## MnFe<sub>2</sub>Co [No. 65]
SCAN results
net spin moment: 1.85 μB per atom

## MnAuNiIn [No. 216]
PBE results
net spin moment: 1.01 μB per atom